DFT results

r2SCAN+rVV10 run on AbbA AcB-stacked SnSSe/GaSe heterobilayer with SnSSe on top, ordered Se-Sn-S from the bottom, stacking listed bottom to top, anions in uppercase, layers strained to a common in-plane lattice constant (remark: not checked against measurements) finished: total energy minus that of the AbbA BaC structure = 69.99 meV per unit cell, interlayer distance between facing atomic planes = 3.910 angstrom, Δφ (electrostatic potential in vacuum, above minus below) = -331.6 mV